First-principles data

* cubic gallium phosphide, oxygen at the phosphorus position adjacent to sulfur at the phosphorus position: r2SCAN meta-GGA metastable transition level above valence band (+2/+1) 0.78 eV
* PdSeO₃ (palladium selenite) (P2₁/m, monoclinic), oxygen interstitial: HSE06 hybrid DFT (remark: further charges may be stable) transition level above valence band (0/-1) 0.50 eV, transition level below conduction band (0/-1) 2.34 eV, transition level above valence band (-1/-2) 1.96 eV, transition level below conduction band (-1/-2) 0.88 eV
* low quartz (silica), gallium at the silicon position adjacent to magnesium at the silicon position: HSE06 hybrid DFT net spin moment (charge 0) 1 μB, net spin moment (charge -1) 0 μB, net spin moment (charge -2) 1 μB
* VGaMgO₄ (Imma, orthorhombic), (001) surface, terminated by 2 O over 2 Mg, from the bulk band edges: r2SCAN+U electron affinity 3.45 eV
* PtSr₈Si₂O₁₄ (C2, monoclinic), (001) surface, terminated by SrO over O: r2SCAN meta-GGA outer atoms move out from slab middle (Sr) -0.32 Å, outer atoms move out from slab middle (O) -0.09 Å
* ordered Ga₁.₅Al₀.₅O₃ (R3̄, rhombohedral), (101̄1) surface, terminated by AlO over O, from the bulk band edges: r2SCAN meta-GGA electron affinity 3.21 eV
* BAs, Na migration by the interstitial mechanism, zinc-blende, charge +1: r2SCAN meta-GGA (remark: this method missed its lab check) migration barrier (in all three dimensions) 1.98 eV
* kyawthuite (bismuth antimonate), chlorine at the oxygen position, site 8f at 0.19 0.46 0.68, in the growth that favours it most: r2SCAN with HSE06 band edges formation energy with Fermi level at valence band top (charge +1) -0.35 eV, formation energy with Fermi level at valence band top (charge -1) 7.54 eV
* AlN (P42/mnm), Ti on Al's site, in the growth that favours it most: r2SCAN with HSE06 band edges formation energy with Fermi level at valence band top (charge +1) -1.57 eV, formation energy with Fermi level at valence band top (charge 0) 2.11 eV, formation energy with Fermi level at valence band top (charge -1) 7.20 eV, formation energy with Fermi level at valence band top (charge -2) 13.14 eV
* CaSr₂BN₃ (P4/mmm, tetragonal), neutral boron vacancy, B-rich: r2SCAN meta-GGA formation energy 5.00 eV
* Zr6NiBi2 (P-62m), (11-20) surface, ending in 2 Zr over NiBi2: r2SCAN meta-GGA work function 3.25 eV
* VTi₂C₂ (C2/m, monoclinic), (010) surface, terminated by VTi2C2 over VTi2C2: r2SCAN meta-GGA surface energy 1.94 J/m²